Calculated properties

Q: What does DFT (r2SCAN) give for RbScO2 in P63/mmc (-1.5% biaxial strain in the (0001) plane)?
A: The effective mass of electrons is 0.64 m_0.

Task: estimate the DFT (PBE) result for CSi9 in Cm (-2.4% uniaxial strain along [001]).
Answer: calculated band gap 0.00 eV